Calculations on a surface O atom (bonded to H and 2 La, and to Si of the adsorbate; donating an H bond to Cl; 0.3 Å above the adsorbate-free surface's top heavy atom; one of 2 alike) beside reacted SiH2Cl2 (split into SiH2 (on O) and 2 × Cl (on La)) on hydroxyl-terminated hexagonal La$_2$O$_3$(0001) with a surface OH density of 10.0 nm⁻² (adsorbed at an areal density of 0.83/nm²) with PBEsol ΔSCF on r2SCAN+rVV10 geometries (remark: its lab check passed, but had no case like this; one of several forms of this termination; the surface is metastable, as it has a lower form; the substrate's O line converged slowly; other products may be lower; a little less sure, as it converged slowly) yield a core-level O 1s binding-energy shift (relative to the substrate's own line) of 4.12 eV.
With HSE06 ΔSCF on r2SCAN geometries, we obtain for an O atom (of a hydroxyl; neighbours Ga at 1.88 Å (which has 4 O), Zn at 2.00 Å (3 O); H at 0.983 Å; 0.98 Å from the defect) at two interstitial H from a split H2 (charge 0; as one H on metal and a hydroxyl; the metals nearest to either H are Zn at 1.7 Å, Zn at 1.7 Å, Zn at 2.3 Å, Ga at 2.4 Å and Ga at 2.6 Å) in InGaZnO$_4$ (amorphous, low density, 5.53 g/cm³) (remark: a learned potential made the glass) a core-level O 1s binding-energy shift (relative to its element's mean in the defect-free film) of 1.12 eV.
Calculations on an O atom (of a hydroxyl; neighbours Ga at 1.91 Å (which has 4 O), In at 2.29 Å (6 O), In at 2.52 Å (4 O); H at 0.997 Å; 1.0 Å from the defect) at interstitial H (charge -1; as a hydroxyl; nearest metals Ga at 2.3 Å, Ga at 2.3 Å, Ga at 2.7 Å, In at 2.8 Å and In at 2.9 Å) in In-Ga-Zn oxide (amorphous, 2:3:1 metal atomic ratio) with HSE06 ΔSCF on r2SCAN geometries (remark: a learned potential made the glass; metals trap two of the electrons, and in HSE06 such forms are almost never as stable as charge +1; without the cell's charged background, about 0.2 eV higher per unit of positive charge) yield a core-level O 1s binding-energy shift (relative to its element's mean in the defect-free film) of 1.77 eV.
With r2SCAN ΔSCF on r2SCAN+rVV10 geometries, we obtain for an O atom (in OH; bonded to H, and to 4 Cu of the surface; one of 2 alike) of reacted H2O2 (split into 2 × OH (on Cu)) on clean Cu(100) surface (adsorbed at an areal density of 0.99/nm²) (remark: not checked against measurements; other products may be lower) a core-level O 1s binding-energy shift (relative to O bonded to H and O in gaseous H2O2, after adding the adsorbate-free surface's work function) of -4.88 eV, an initial-state part of the O 1s shift (relative to O bonded to H and O in gaseous H2O2, after adding the adsorbate-free surface's work function) of -0.44 eV and a final-state (screening) part of the O 1s shift (relative to O bonded to H and O in gaseous H2O2, after adding the adsorbate-free surface's work function) of -4.44 eV.
Calculations on a Hf substitutional on Al adjacent to the La vacancy in rhombohedral lanthanum aluminate (R$\bar{3}$c) (charge -2, atom: O with 2 Al at 1.87 to 1.88 Å and 3 La at 2.59 to 2.66 Å, 2.7 Å from the defect) with PBEsol ΔSCF on r2SCAN geometries (remark: such values missed their lab check) yield a core-level O 1s binding-energy shift (relative to the perfect crystal) of -0.49 eV.
Calculations on an O atom (in C4H10AlO; bonded to C and Al, and to Ga of the surface; accepting an H bond from O) of the adsorbed product of the step O-H* + AlMe2(OiPr) → O-AlMe(OiPr)* + CH4 on hydroxylated β-Ga$_2$O$_3$(010) (5.8 terminal OH/nm², 5.8 bridging OH/nm²) (adsorbed at an areal density of 0.73/nm²) with r2SCAN ΔSCF on r2SCAN+rVV10 geometries (remark: not checked against measurements; the product may have lower forms) yield a core-level O 1s binding-energy shift (relative to O bonded to C and Al in gaseous AlMe2(OiPr)) of -0.23 eV, an initial-state part of the O 1s shift (relative to O bonded to C and Al in gaseous AlMe2(OiPr)) of 1.18 eV and a final-state (screening) part of the O 1s shift (relative to O bonded to C and Al in gaseous AlMe2(OiPr)) of -1.41 eV.
With RPBE ΔSCF on r2SCAN+rVV10 geometries, we obtain for an O atom (bonded to C, and to 2 Mo of the surface) of intact adsorbed HCHO on clean Mo(110) surface (adsorbed at an areal density of 0.89/nm²) (remark: not checked against measurements) a core-level O 1s binding-energy shift (relative to O bonded to C in gaseous HCHO, after adding the adsorbate-free surface's work function) of -3.76 eV.
With HSE06 ΔSCF, we obtain for an O atom (bonded to 3 Al at 1.82 to 1.85 Å; 1.5 Å from the defect's centre; 3.7 Å into the amorphous Al2O3 from the interface at the Ga face (0001) of Al0.25Ga0.75N) at an O vacancy (charge +2; 2.7 Å into the amorphous Al2O3 from the interface at the Ga face (0001) of Al0.25Ga0.75N) in a stack of Al$_2$O$_3$-on-Al$_{0.25}$Ga$_{0.75}$N heterostructure with (0001) substrate orientation (remark: atoms' shifts narrowly missed their lab check; one small model of the interface; the glass has partly ordered) a core-level O 1s binding-energy shift (relative to the mean line inside the amorphous Al2O3 without the defect) of 1.38 eV.